At the r2SCAN+D3(BJ) level, a (11-20)-oriented surface of hafnium nitride Hf3N4 (space group R-3m, no. 166) (5.1 Å thick) shows a VBM depth below vacuum of 3.28 eV.

At the DFT-r2SCAN level, Mo3Ru2Ni (space group P-6m2) shows a density of states within about 0.4 eV of the Fermi energy of 0.855 states/eV per atom.

According to SCAN+rVV10, Sn substituting for Sb in Ba3MnSb2O9 (space group P-3m1) (1 in 4) has a density of states within about 0.4 eV of the Fermi energy of 0.105 states/eV per atom, a degree of spin polarisation around EF of 89.75 %, a M_tot per cell of 8.954 Bohr magnetons and a maximum spin magnetic moment on a single atom of 4.279 Bohr magnetons.

According to PET-OMat-S+D3(BJ) (machine-learned potential), a neutral Al vacancy (next to 4 P) in Al8P6AsSb (space group Amm2) (32-atom cell, from the pure elements) has a defect formation energy of 4.98 eV.

According to DFT-PBEsol, the (11-20) surface of InGa3N2As2 (space group R3m) (7.2 Å film) has a calculated E_gap of 0.50 eV.

According to DFT-HSE06, the (010) surface of CuSnSbSe3 (space group P21/m) (10.0 Å film) has a VBM depth below vacuum of 5.18 eV.

According to r2SCAN+SOC, a neutral hydrogen interstitial in niobium palladium germanide NbPdGe (space group P-62m, no. 189) (27-site supercell, all Δμ = 0 relative to the elemental phases) (remark: doubtful: it includes the strain energy of another functional's geometry) has a defect formation energy of 0.40 eV.

According to DFT-r2SCAN, a substitutional silver impurity at the zinc site in lanthanum zinc silicide LaZnSi (space group P-6m2, no. 187) (1 out of 8) has a substitutional energy of 0.49 eV.

At the DFT-PBEsol level, a neutral rhodium antisite on the cobalt site (next to 11 Co and 1 Rh) in intermetallic RhCo8 (space group I4/mmm, no. 139) (27-atom supercell) (remark: doubtful) shows a M_tot per cell of 39.55 Bohr magnetons.

According to DFT-r2SCAN, a (0001)-oriented surface of ErH3O3 (space group P63/m, no. 176) (7.0 Å thick) (remark: not the ground state) has a VBM depth below vacuum of 5.39 eV.

According to DFT-r2SCAN, a (110)-oriented surface of vanadium sulfide V3S4 (space group C2/m, no. 12) (6.1 Å thick) (remark: not the ground state; doubtful: it includes the strain energy of another functional's geometry) has a γ_surf of 0.89 J m⁻².

According to DFT-HSE06, Au substituting for Ru in La3Ru (space group Pnma) (1 in 8) has a substitutional energy of -0.65 eV.

At the r2SCAN+D3(BJ) level, a substitutional aluminum impurity at the cadmium site in cinnabar-phase CdTe (1 out of 12) (remark: doubtful) shows a substitutional energy of 1.06 eV.

According to rev-vdW-DF2, a (010)-oriented surface of intermetallic TiTaMo4 (space group Cmmm, no. 65) (19.1 Å thick) has a density of states within about 0.2 eV of the Fermi energy of 1.029 states/eV per atom.

At the DFT-PBEsol level, Ag substituting for Cu in RuNi2Cu (space group Cm) (1 in 9) (remark: doubtful: two programs disagree under PBEsol) shows a M_tot per cell of 6.117 Bohr magnetons.

According to HSEsol, the (11-20) surface of Mg4SeTe3 (space group R3m) (8.9 Å film) has a CBM depth below vacuum of 3.17 eV.

At the DFT-r2SCAN level, a (100)-oriented surface of barium magnesium sulfide BaMgS2 (space group Pnma, no. 62) (7.1 Å thick) shows a γ_surf of 0.62 J m⁻².

At the r2SCAN+rVV10 level, a (001)-oriented surface of Y2OS2 (space group P21/c, no. 14) (13.4 Å thick) shows a γ_surf of 1.05 J m⁻².

At the DFT-PBEsol level, a (010)-oriented surface of lanthanum aluminum silicide La3Al3Si (space group Imm2, no. 44) (11.0 Å thick) shows a density of states within about 0.2 eV of the Fermi energy of 0.891 states/eV per atom.

According to DFT-HSE06, a neutral tin interstitial in Sn3Ge8Si (space group Cm, no. 8) (36-atom supercell) has a calculated highest occupied to lowest unoccupied eigenvalue gap of 0.000 eV.

According to DFT-HSE06, a (11-20)-oriented surface of intermetallic PdNi5 (space group P-6m2, no. 187) (3.8 Å thick) (remark: doubtful: it includes the strain energy of another functional's geometry) has a γ_surf of 1.47 J m⁻².

According to DFT-r2SCAN, a neutral selenium antisite on the sulfur site (site 1 of 2) in Sc4AuSeS2 (space group P2/m, no. 10) (32-atom supercell) has a density of states within about 0.4 eV of the Fermi energy of 0.552 states/eV per atom.

According to DFT-HSE06, a substitutional phosphorus impurity at the sulfur site in Cd3SSeTe (space group P63mc, no. 186) (1 out of 6) has a substitutional energy of 2.37 eV.

At the DFT-PBEsol level, a neutral silver interstitial in potassium silver chloride KAgCl3 (space group C2/c, no. 15) (30-atom supercell) (remark: doubtful) shows a M_tot per cell of 0.999 Bohr magnetons.

At the DFT-r2SCAN level, a neutral platinum-site vacancy in intermetallic Pt2Pd (space group I4/mmm, no. 139) (27-atom supercell) shows a density of states within about 0.4 eV of the Fermi energy of 1.434 states/eV per atom.

At the DFT-r2SCAN level, a (11-20)-oriented surface of barium zirconium phosphide BaZrP2 (space group R-3m, no. 166) (3.9 Å thick) shows a CBM depth below vacuum of 2.63 eV.

At the DFT-PBEsol level, a (010)-oriented surface of cesium zinc arsenide CsZnAs (space group C2/m, no. 12) (8.3 Å thick) shows a calculated E_gap of 0.67 eV.

According to DFT-r2SCAN, intermetallic Ag6Au2Al (space group Immm, no. 71) has a ρ_calc of 11.57 g/cc, a ⟨dNN⟩ of 2.782 Å, an a-axis lattice constant of 4.189 Å, a b lattice parameter of 8.484 Å, a unit-cell edge length c of 8.629 Å and an average distance between Ag and its 12 nearest neighbours of 2.890 Å.

According to DFT-HSE06, a neutral rhodium-site vacancy (next to 1 Co and 6 La) in intermetallic La6Rh2CoPt (space group R3, no. 146) (30-atom supercell) has a density of states within about 0.4 eV of the Fermi energy of 0.630 states/eV per atom.

According to HSE12, the tantalum niobium vanadium carbide Ta3NbV2C6 (space group P3m1, no. 156) has a density of states within about 0.4 eV of the Fermi energy of 0.283 states/eV per atom.

According to DFT (LDA), tetragonal YC2 (remark: doubtful: it includes the strain energy of another functional's geometry) has an E_f of -0.21 eV/atom. In the lab, it shows a formation enthalpy of -27 kcal/mol, or -0.39 eV/atom (298 K).

At the r2SCAN+D3(BJ)-ATM level, a neutral ruthenium-site vacancy (site 1 of 2) in titanium ruthenium oxide TiRu3O8 (space group P2/m, no. 10) (48-site supercell, all Δμ = 0 relative to the elemental phases) shows a defect formation energy of 3.69 eV.